We ran DFT (r2SCAN) on monoclinic FeSbTe in P2₁/c and found that its mean atomic volume is 20.3 A^3/atom.